Simulation summary

Formula & Space group & System & Method & Result \\
\hline
GaAlAs2 & Cm & - & DFT-LDA & D(E) averaged from about 0.4 eV below to about 0.4 eV above E$_F$ 0.391 states/eV per atom \\
Sc$_4$RuAg & P4/mmm & platinum atom occupying a ruthenium lattice site (Pt$_{\mathrm{Ru}}$), 1/4 substitution & HSE06 hybrid DFT & D(E) averaged from about 0.4 eV below to about 0.4 eV above E$_F$ 0.796 states/eV per atom \\
Fe$_9$CoPt$_2$ & P4/mmm & silver atom occupying an iron lattice site (Ag$_{\mathrm{Fe}}$) (site 3 of 4), 1/18 substitution & r2SCAN meta-GGA & D(E) averaged from about 0.4 eV below to about 0.4 eV above E$_F$ 0.546 states/eV per atom; spin polarisation in the vicinity of the Fermi level -53.75 %; net spin magnetic moment per cell 53.52 μ_B; maximum spin magnetic moment on a single atom 3.082 μ_B \\
SrRhPF & P4/nmm & In substituting for Rh, 1 in 8 & DFT-LDA & D(E) averaged from about 0.4 eV below to about 0.4 eV above E$_F$ 0.374 states/eV per atom \\
Hf$_2$Pd$_9$Sn & P4/mmm & neutral hafnium-on-palladium antisite defect (Hf$_{\mathrm{Pd}}$) (site 4 of 4), supercell of 24 atoms & r2SCAN meta-GGA & D(E) averaged from about 0.4 eV below to about 0.4 eV above E$_F$ 0.337 states/eV per atom \\
Ti$_4$Pt$_3$ & R$\bar{3}$ & neutral hydrogen interstitial defect (H$_{\mathrm{i}}$), supercell of 28 atoms & r2SCAN meta-GGA & D(E) averaged from about 0.4 eV below to about 0.4 eV above E$_F$ 0.958 states/eV per atom \\
Pd3AuSn2Sb6 & R-3 & Cu substituting for Pd, 1 in 6 & r2SCAN+rVV10+SOC & D(E) averaged from about 0.4 eV below to about 0.4 eV above E$_F$ 0.425 states/eV per atom \\
CrFe4Ir & F-43m & Co substituting for Ir, 1 in 4 & SCAN+rVV10 & D(E) averaged from about 0.4 eV below to about 0.4 eV above E$_F$ 0.775 states/eV per atom; spin polarisation in the vicinity of the Fermi level 15.82 %; net spin magnetic moment per cell 60.33 μ_B; maximum spin magnetic moment on a single atom 3.035 μ_B \\
WNi$_2$ & P6/mmm & - & HISS & D(E) averaged from about 0.4 eV below to about 0.4 eV above E$_F$ 0.580 states/eV per atom \\
TiAu2Sn & P4/mmm & neutral Sn vacancy, 32-atom cell & HSE06 hybrid DFT & D(E) averaged from about 0.4 eV below to about 0.4 eV above E$_F$ 0.610 states/eV per atom \\
Si$_2$CGe & Pmm2 & - & OFR2 & D(E) averaged from about 0.4 eV below to about 0.4 eV above E$_F$ 0.106 states/eV per atom \\
Ru6NiAl7 & R-3 & - & DFT-LDA & D(E) averaged from about 0.4 eV below to about 0.4 eV above E$_F$ 0.694 states/eV per atom \\